First-principles data

Crystal; Space group; Functional; G_Hill [GPa]; E_VRH [GPa]; Elastic stiffness c11 [GPa]; Elastic stiffness c12 [GPa]; Elastic stiffness c13 [GPa]; Elastic stiffness c33 [GPa]
Pd₃Ga; P6₃/mmc; PET-MAD-S 1.6 (machine-learned potential); 16.59; 48.03; 194.6; 133.9; 119.0; 236.2